First-principles data

Calculations on a surface Hf atom (bonded to 5 F and 4 O; 2.1 Å below the surface's top heavy atom; one of 3 alike) of monoclinic HfO2 (-111) surface after fluorination (18.3 × 10¹⁴ F atoms/cm²) with PBEsol ΔSCF on r2SCAN+rVV10 geometries (remark: its lab check passed, but had no case like this; the surface is metastable, as it has a lower form; its calibration, in a metal, may not carry over; less sure for a transition metal in a compound) yield a Hf 4f7/2 binding energy (referenced to the vacuum level, calibrated to one measured line) of 24.58 eV.